At the DD-r2SCANH with spin-orbit coupling level, SrLa5Ga5HfO18 (P3) shows a calculated band gap Eg of 6.69 eV.
According to r2SCAN+rVV10 with HSE06 band edges, Fm-3m RbF(100) on Cmc21 Bi2GeO5(110), fit 2 has a valence-band offset (film minus the substrate) of -1.78 eV and a conduction-band offset (film minus the substrate) of 2.43 eV.
According to HSE06 with r2SCAN's spin-orbit shift, In2Se3-tet on SnS2 has a calculated Eg(bottom layer) of 2.46 eV and a calculated Eg(top layer) of 1.50 eV.
At the r2SCAN+rVV10 level, the TiRu(100)/MgO(100) interface, coincidence cell 2 shows a shortest interfacial contact distance of 2.21 angstrom and an interface dipole Δ of 1.37 eV.
According to r2SCAN+rVV10, the RuAl(100)/PtP2(100) interface (remark: this method failed a lab check: work of separation) has a work of separation (WoS) of 4.93 J/m^2.
According to r2SCAN+rVV10 with HSE06 band edges, Fm-3m BaF2(110) on Fm-3m CaO(100) has a valence-band offset (film minus the substrate) of -3.51 eV and a conduction-band offset (film minus the substrate) of 0.0107 eV.
At the r2SCAN+rVV10 with HSE06 band edges level, a bilayer with WSSe on top of PdSe2 (remark: this method failed a lab check: barrier for holes) shows a valence-band offset (bottom layer minus the top layer) of -0.705 eV.
According to r2SCAN+rVV10 with HSE06 band edges, I-42d ZnSnP2(110) on P-4m2 AlGaAs2(100) [zincblende (110)] has a valence-band offset (film minus the substrate) of -0.101 eV and a conduction-band offset (film minus the substrate) of -0.134 eV.
According to r2SCAN+rVV10, the KBr(100)/Ag2ZnSiS4(010) interface has a work of separation (WoS) of 0.296 J/m^2, a shortest interfacial contact distance of 2.53 angstrom and an interface dipole Δ of -1.32 eV.
According to r2SCAN+rVV10, the cubic CdSe(100)/KZnF3(100) interface has a work of separation (WoS) of 0.553 J/m^2, a shortest interfacial contact distance of 2.35 angstrom and an interface dipole Δ of 0.444 eV.
At the r2SCAN+rVV10 with HSE06 band edges level, CaO(100) on RbYS2(0001) shows a valence-band offset (film minus the substrate) of -2.69 eV and a conduction-band offset (film minus the substrate) of -0.599 eV.
At the r2SCAN+rVV10 with HSE06 band edges level, AgCl(100) on BaSrTi2O6(110) [perovskite (100)] shows a valence-band offset (film minus the substrate) of 1.27 eV and a conduction-band offset (film minus the substrate) of 0.327 eV.